Calculated properties

Ru$_2$LaP$_2$ (I4/mmm) by PBEsol -> αK_T (PBEsol, 300 K) 1.83 MPa/K